DFT results

We ran DFT (r2SCAN) on RuW8 (#139) and found that its ħω_p is 5.59 eV, its Fermi velocity v_F (rms) is 5.20 ×10⁵ m/s, its electrical resistivity times electron MFP is 8.83 ×10⁻¹⁶ Ω m², its minimum plasma energy ħω_p is 5.31 eV, its plasma frequency along the direction where it is highest is 6.13 eV and its ρλ along the most favorable axis is 7.35 ×10⁻¹⁶ Ω m². When Sr2Au3InGa4 (P-4m2) is calculated with DFT (r2SCAN), the ħω_p is 5.16 eV, the Fermi velocity v_F (rms) is 7.54 ×10⁵ m/s, the electrical resistivity times electron MFP is 14.4 ×10⁻¹⁶ Ω m², the minimum plasma energy ħω_p is 4.07 eV, the plasma frequency along the direction where it is highest is 5.62 eV and the ρλ along the most favorable axis is 11.7 ×10⁻¹⁶ Ω m². We ran DFT (r2SCAN) on Al2Fe2V3 (#166) and found that its ħω_p is 1.71 eV, its Fermi velocity v_F (rms) is 1.87 ×10⁵ m/s, its electrical resistivity times electron MFP is 34.2 ×10⁻¹⁶ Ω m², its minimum plasma energy ħω_p is 0.87 eV, its plasma frequency along the direction where it is highest is 2.01 eV and its ρλ along the most favorable axis is 25.2 ×10⁻¹⁶ Ω m². When TiCo6P4 (P-6m2) is calculated with DFT (r2SCAN), the ħω_p is 1.59 eV, the Fermi velocity v_F (rms) is 1.84 ×10⁵ m/s, the electrical resistivity times electron MFP is 39.3 ×10⁻¹⁶ Ω m², the minimum plasma energy ħω_p is 1.43 eV, the plasma frequency along the direction where it is highest is 1.88 eV and the ρλ along the most favorable axis is 26.6 ×10⁻¹⁶ Ω m². We ran DFT (r2SCAN) on Zn9Ir2Y3 (#71) and found that its ħω_p is 3.57 eV, its Fermi velocity v_F (rms) is 3.76 ×10⁵ m/s, its electrical resistivity times electron MFP is 16.4 ×10⁻¹⁶ Ω m², its minimum plasma energy ħω_p is 2.66 eV, its plasma frequency along the direction where it is highest is 4.27 eV and its ρλ along the most favorable axis is 11.8 ×10⁻¹⁶ Ω m². When Ni4ScGe2 (#136) is calculated with DFT (r2SCAN), the ħω_p is 3.21 eV, the Fermi velocity v_F (rms) is 2.40 ×10⁵ m/s, the electrical resistivity times electron MFP is 13.0 ×10⁻¹⁶ Ω m², the minimum plasma energy ħω_p is 2.76 eV, the plasma frequency along the direction where it is highest is 3.97 eV and the ρλ along the most favorable axis is 9.69 ×10⁻¹⁶ Ω m². We ran r2SCAN+rVV10 on Ba3Y4Te8 (C2/m) and found that its ħω_p is 2.79 eV, its Fermi velocity v_F (rms) is 6.07 ×10⁵ m/s, its electrical resistivity times electron MFP is 38.7 ×10⁻¹⁶ Ω m², its minimum plasma energy ħω_p is 2.64 eV, its plasma frequency along the direction where it is highest is 2.94 eV and its ρλ along the most favorable axis is 34.5 ×10⁻¹⁶ Ω m². When NbSc2C2 (#15) is calculated with DFT (r2SCAN), the ħω_p is 2.63 eV, the Fermi velocity v_F (rms) is 3.36 ×10⁵ m/s, the electrical resistivity times electron MFP is 25.2 ×10⁻¹⁶ Ω m², the minimum plasma energy ħω_p is 2.08 eV, the plasma frequency along the direction where it is highest is 3.12 eV and the ρλ along the most favorable axis is 18.3 ×10⁻¹⁶ Ω m². When IrHf2 (#227) is calculated with DFT (r2SCAN), the ħω_p is 1.92 eV, the Fermi velocity v_F (rms) is 1.86 ×10⁵ m/s and the electrical resistivity times electron MFP is 26.1 ×10⁻¹⁶ Ω m². When Mg2Sr5 (#15) is calculated with DFT (r2SCAN), the ħω_p is 1.22 eV, the Fermi velocity v_F (rms) is 1.91 ×10⁵ m/s, the electrical resistivity times electron MFP is 69.6 ×10⁻¹⁶ Ω m², the minimum plasma energy ħω_p is 0.97 eV, the plasma frequency along the direction where it is highest is 1.35 eV and the ρλ along the most favorable axis is 58.0 ×10⁻¹⁶ Ω m². When IrV2Si2 (#127) is calculated with DFT (r2SCAN), the ħω_p is 1.84 eV, the Fermi velocity v_F (rms) is 2.32 ×10⁵ m/s, the electrical resistivity times electron MFP is 35.9 ×10⁻¹⁶ Ω m², the minimum plasma energy ħω_p is 1.58 eV, the plasma frequency along the direction where it is highest is 2.26 eV and the ρλ along the most favorable axis is 23.9 ×10⁻¹⁶ Ω m². We ran DFT (r2SCAN) on Pd3Mg2P2 (#12) and found that its ħω_p is 3.73 eV, its Fermi velocity v_F (rms) is 4.82 ×10⁵ m/s, its electrical resistivity times electron MFP is 18.7 ×10⁻¹⁶ Ω m², its minimum plasma energy ħω_p is 2.95 eV, its plasma frequency along the direction where it is highest is 4.25 eV and its ρλ along the most favorable axis is 14.1 ×10⁻¹⁶ Ω m².